Computed values

BaRh2B2 in #139, (101) slab, 7.3 Å slab; GGA-PBEsol; surface formation energy: 1.6 J/m^2